Calculated properties

1. Zn at the (10-12)[1-210] symmetric tilt grain boundary of hcp Ru, Ru-site substitution, d = 3.4 Å from the GB plane, GB area per solute 0.69 nm²: r2SCAN meta-GGA (remark: this method missed its lab check) segregation energy from a substitutional site in bulk Ru (negative if bound) -0.22 eV